DFT results

* Ti4CdAlC2 (P-6m2): PET-OMAD-S (machine-learned potential) volume 14 Å3/atom